Simulation summary

Calculations on the (1 0 0) surface plane of LaFe₂AlO₆ (Imm2) (film thickness 8.4 Å) with DFT-PBEsol yield a net magnetic moment μ of 0.78 μB/atom.
With DFT-r2SCAN, we obtain for As substituting for Te in CaLaCuSe2Te (Cmcm) (1 in 6) (remark: doubtful: the moment doesn't fit the electron count, so bands are partly filled on this k-mesh) a total spin magnetic moment of the cell of 0.658 μ_B and a highest spin magnetic moment among all atomic sites of 0.120 μ_B.